Task: estimate the TASK result for defect complex of an oxygen vacancy and an added hydrogen atom near the a-Al2O3/a-SiO2 heterointerface (a-Al2O3 side of interface 1, d = 1.2 Å) (remark: one site in one model; the same calculation in HSE06 missed its lab check).
Answer: (+1/-1) charge transition level above the VBM of amorphous Al2O3 3.71 eV